Simulation summary

## Co₂Rh (P3̄m1)
PET-OMat-S (machine-learned potential) results
elastic constant C44: 88.51 GPa
Poisson's ratio (Hill average): 0.265
longitudinal speed of sound in a polycrystal: 5.732 km/s
transverse speed of sound in a polycrystal: 3.239 km/s
elastic Debye temperature: 465.9 K

## RuCoPdSi₆ (P3m1)
PET-OMat-S (machine-learned potential) results
elastic constant C44: 56.18 GPa
Poisson's ratio (Hill average): 0.373
longitudinal speed of sound in a polycrystal: 6.067 km/s
transverse speed of sound in a polycrystal: 2.730 km/s
elastic Debye temperature: 374.1 K

## Li₂Cu₂SnS₄ (I4̄2m)
PET-OMat-S (machine-learned potential) results
elastic constant C44: 19.92 GPa

## TaTiC₂ (P4/mmm)
PET-OMAD-S (machine-learned potential) results
elastic constant C44: 130.6 GPa